compound & symmetry & case & functional & remark & result \\
\hline
excess Au atom in non-crystalline HfSiO4 & - & charge +1, Fermi level at mid-gap, mean over cells' lowest sites & HSE06 on r²SCAN geometries & not checked against measurements; a learned potential made the glass & solution energy (against a free Au atom) -1.35 eV \\
cubic NiSi2 & Fm-3m, cubic & Y_Ni defect, rich limits set by the pure elements or spontaneous vacancies, ignoring other compounds & optB86b-vdW on r²SCAN geometries & not checked against measurements & solution energy (Ni-rich, Y from bulk Y) 4.14 eV; solution energy (Si-rich, Y from bulk Y) 3.16 eV \\
trigonal V2N & P-31m, trigonal & one O atom captured by the N monovacancy, the lowest of the inequivalent N sites, O next to 6 V, including the vacancy's formation, O taken from H2O with release of H2, removed N referred to the pure element & r2SCAN & not checked against measurements & solution energy (without zero-point energy) 1.66 eV; solution energy (with zero-point energy) 1.45 eV \\
cubic TiN & Fm-3m, cubic & La_Ti defect, rich limits set by the pure elements or spontaneous vacancies, ignoring other compounds & r2SCAN & not checked against measurements & solution energy (Ti-rich, La from bulk La) 4.11 eV; solution energy (N-rich, La from bulk La) 1.90 eV \\